With r2SCAN on PBEsol geometries, we obtain for C atoms dispersed at random in the lattice interstices of CoSi2 (cobalt disilicide) in Fm-3m (2.9 per 100 lattice sites, begun near sites of Co, with those atoms pushed between the sites instead) a change in energy per interstitial if begun instead on the site that a learned potential chose of 0.19 eV and a ΔE per interstitial on starting from the DFT-chosen site rather than the original one of 0.06 eV.